{"formula": "RuNi3Pt2", "sg": "P3m1", "case": "lattice parameters set to RuNi3Cu2 values", "xc": "PBEsol", "mean distance to the nearest neighbour [Å]": 2.417, "mean distance from the Pt site to its 12 nearest neighbours [Å]": 2.611}